1. Sc4GaAlN6 [Amm2], on the lattice of Sc4InAlN6: DSH computed smallest direct gap 1.984 eV